Computed values

Ce2Np2N7 [#227] by r²SCAN -> density of states effective mass for electrons 4.3 m0, electron effective density of states (Nc) at 300 K 2.2e+20 cm⁻³, gap to the next-higher conduction band in the same spin channel 0.09 eV, energy distance to the bottom of the conduction band of opposite spin 0.04 eV, effective mass (holes) 13 m0, m*_DOS,h 5.7 m0